DFT results

| Compound | Space group | Case | Theory | Remark | Result |
|---|---|---|---|---|---|
| AlN | - | pair made of B substituting for Al and Y substituting for Al, charge +1, spin 1/2, about Cs symmetry, nucleus: N with 3 Al at 1.91 to 1.94 Å and 1 Y at 2.96 Å, with the most spin | PBEsol on HSE06 geometries | - | ¹⁴N Fermi contact hyperfine constant 18.0 MHz; dipolar hyperfine coupling T of ¹⁴N (A∥ = A_iso + 2T) 30.5 MHz; ¹⁴N quadrupole coupling constant e²qQ/h 4.59 MHz; atomic spin population (Voronoi partitioning) 0.677 electrons |
| h-BN | P6_3/mmc | pair made of Al substituting for B and Be substituting for B, at the measured lattice, charge +1, spin 1, about C1 symmetry, nucleus: N with 2 B at 1.42 to 1.44 Å and 1 Al at 1.78 Å, 2.83 Å from the atom with the most spin | r2SCAN on HSE06 geometries | in a test radical the isotropic part was over 25% off the all-electron value | ¹⁴N Fermi contact hyperfine constant 4.84 MHz; dipolar hyperfine coupling T of ¹⁴N (A∥ = A_iso + 2T) 4.68 MHz |